DFT results

ωB97X-D3(BJ) gives gaseous ZrCl2Br2⁻ (doublet, anion of: dibromodichlorozirconium) a charge on the Zr atom from Hirshfeld population analysis (HPA) of 0.31 e, a charge on each chlorine atom by Hirshfeld partitioning of -0.33 e, a charge on each bromine atom by Hirshfeld partitioning of -0.33 e, a Hirshfeld spin population on the Zr atom of 0.83, a spin population (Hirshfeld) of each chlorine atom of 0.04 and a spin population (Hirshfeld) of each bromine atom of 0.05.
ωB97X-D3(BJ) predicts that gaseous Zr(OEt)2 (name: diethoxozirconium) (remark: a ground state's spin is unsure) has a charge on the Zr atom from Hirshfeld population analysis (HPA) of 0.36 e and a Hirshfeld charge on each ethoxo ligand of -0.18 e.
ωB97X-D3(BJ) gives gaseous ZrEtCl2⁻ (singlet, rearranged, anion of: dichloro(ethyl)zirconium) (remark: a ground state's spin is unsure) a charge on the Zr atom from Hirshfeld population analysis (HPA) of 0.06 e and a charge on each chlorine atom by Hirshfeld partitioning of -0.35 e.
ωB97X-D3(BJ) predicts that gaseous ZrCl(OMe)⁺ (doublet, cation of: chloro(methoxo)zirconium) has a charge on the Zr atom from Hirshfeld population analysis (HPA) of 1.08 e, a charge on the Cl atom from Hirshfeld population analysis (HPA) of -0.09 e, a methoxo ligand charge (Hirshfeld) of 0.00 e, a Hirshfeld spin population on the Zr atom of 0.98, a Hirshfeld spin population on the Cl atom of 0.01 and a methoxido ligand spin population from Hirshfeld analysis of 0.01.
ωB97X-D3(BJ) predicts that gaseous Zr(NMe2)2 (name: bis(dimethylamido)zirconium) (remark: a ground state's spin is unsure) has a charge on the Zr atom from Hirshfeld population analysis (HPA) of 0.27 e and a Hirshfeld group charge per coordinated dimethylamide of -0.13 e.
ωB97X-D3(BJ) predicts that gaseous ZrF2Cl⁻ (singlet, anion of: chlorodifluorozirconium) has a charge on the Zr atom from Hirshfeld population analysis (HPA) of 0.04 e, a charge on each fluorine atom by Hirshfeld partitioning of -0.34 e and a charge on the Cl atom from Hirshfeld population analysis (HPA) of -0.36 e.
ωB97X-D3(BJ) gives gaseous ZrCl3(NSi2H6)⁻ (doublet, anion of: trichloro(disilylamido)zirconium) a charge on the Zr atom from Hirshfeld population analysis (HPA) of 0.41 e, a Hirshfeld q_min(Cl) of -0.33 e, a highest net charge on an individual chlorine atom from Hirshfeld population analysis of -0.31 e, a Hirshfeld charge on the disilylamido ligand of -0.44 e, a Hirshfeld spin population on the Zr atom of 0.79 and a spin population (Hirshfeld) of each chlorine atom of 0.04.
ωB97X-D3(BJ) gives gaseous ZrCpMe (name: (cyclopentadienyl)(methyl)zirconium) a charge on the Zr atom from Hirshfeld population analysis (HPA) of 0.40 e, a total Hirshfeld charge of the cyclopentadienyl group of -0.11 e, a net Hirshfeld charge on the Me ligand of -0.28 e, a Hirshfeld spin population on the Zr atom of 1.73, a Hirshfeld spin on Cp of 0.23 and a Hirshfeld spin on the Me ligand of 0.04.
ωB97X-D3(BJ) gives gaseous ZrO⁻ (doublet, anion of: zirconium monoxide) a charge on the Zr atom from Hirshfeld population analysis (HPA) of -0.43 e, a charge on the O atom from Hirshfeld population analysis (HPA) of -0.57 e, a Hirshfeld spin population on the Zr atom of 1.01 and a Hirshfeld spin population on the O atom of -0.01.
ωB97X-D3(BJ) predicts that gaseous ZrCl3(NMe2)⁺ (doublet, cation of: trichloro(dimethylamido)zirconium) (remark: a structure keeps a stray imaginary mode) has a charge on the Zr atom from Hirshfeld population analysis (HPA) of 0.75 e, a charge on each chlorine atom by Hirshfeld partitioning of -0.09 e, a Hirshfeld partial charge of the N(CH3)2 ligand of 0.51 e, a Hirshfeld spin population on the Zr atom of 0.03, a spin population (Hirshfeld) of each chlorine atom of 0.02 and a Hirshfeld α − β electron population of the N(CH₃)₂ fragment of 0.94.
ωB97X-D3(BJ) gives gaseous Zr(NEtMe)3⁻ (singlet, anion of: tris(ethylmethylamido)zirconium) (remark: more diffuse functions might bind the anion more) a charge on the Zr atom from Hirshfeld population analysis (HPA) of 0.16 e, a least positive Hirshfeld charge on one ethylmethylamido ligand of -0.40 e and a most positive Hirshfeld charge on one ethylmethylamido ligand of -0.38 e.
ωB97X-D3(BJ) gives gaseous ZrO⁺ (doublet, cation of: zirconium monoxide) a charge on the Zr atom from Hirshfeld population analysis (HPA) of 1.36 e, a charge on the O atom from Hirshfeld population analysis (HPA) of -0.36 e, a Hirshfeld spin population on the Zr atom of 1.03 and a Hirshfeld spin population on the O atom of -0.03.
ωB97X-D3(BJ) gives gaseous Zr(SiH3)4 (name: tetrakis(silyl)zirconium) a charge on the Zr atom from Hirshfeld population analysis (HPA) of 0.48 e and a Hirshfeld charge on each silyl ligand of -0.12 e.
ωB97X-D3(BJ) predicts that gaseous ZrO(OH)2 (name: dihydroxooxozirconium) has a charge on the Zr atom from Hirshfeld population analysis (HPA) of 1.00 e, a Hirshfeld charge of the monatomic O ligand on the Zr center of -0.51 e and a Hirshfeld charge per hydroxo ligand of -0.24 e.
ωB97X-D3(BJ) gives gaseous ZrHF3⁻ (doublet, anion of: trifluorohydridozirconium) a charge on the Zr atom from Hirshfeld population analysis (HPA) of 0.36 e, a charge on the H atom from Hirshfeld population analysis (HPA) of -0.26 e, a charge on each fluorine atom by Hirshfeld partitioning of -0.37 e, a Hirshfeld spin population on the Zr atom of 0.90, a Hirshfeld spin population on the H atom of 0.03 and a spin population (Hirshfeld) of each fluorine atom of 0.03.
ωB97X-D3(BJ) gives gaseous ZrCl4(NMe3) (name: tetrachloro(trimethylamine)zirconium) a charge on the Zr atom from Hirshfeld population analysis (HPA) of 0.56 e, a charge on each chlorine atom by Hirshfeld partitioning of -0.19 e and a Hirshfeld charge on the trimethylamine ligand of 0.21 e.